Within HSE, a neutral Nb interstitial in HfNbInC (P-3m1) (32-atom cell, from the pure elements) (remark: doubtful: it includes the strain energy of another functional's geometry) is found to have a defect formation energy of 5.41 eV. Within r²SCAN, ZnCdS2 (Pm) is found to have a mean electron mass of 0.17 electron masses.